Computed values

Calculations on cadmium hafnate (space group R3c) (constrained to the ZnHfO3 lattice) with HSE06@PBE yield a theoretical minimum direct energy gap of 4.607 eV.

Calculations on ordered CdSe0.5Te0.5 (space group R3m) with PET-OMAD-S (machine-learned potential) (remark: without LO-TO splitting) yield a maximum zone-center phonon frequency (no LO-TO splitting) of 173 1/cm.

With AM05, we obtain for fluorite-type CoSi2 (space group Fm-3m) (-1.5% biaxial strain in the (001) plane) a min. optical phonon freq. at Γ (imag. as negative) of 343.1 1/cm.

Calculations on Ti3Al5 (space group Pmmm) (-2% uniaxial strain along [100]) with EAM (force field) yield a V/N of 17 Å3/atom.